compound	symmetry	case	theory	remark	⁵⁷Fe isotropic HFC constant [MHz]	anisotropic ⁵⁷Fe hyperfine coupling constant b (A∥ = a + 2b) [MHz]
monoclinic HfO2	P2_1/c	substitutional Fe on the Hf site (Fe_Hf), charge -2, spin 2, about C1 symmetry, nucleus: Fe with 6 O at 2.09 to 2.32 Å, part of the defect and with the most spin	hybrid DFT (HSE06)	transition-metal guests' couplings missed their lab check; the orbital term is left out, and may be large	-22.3	5.76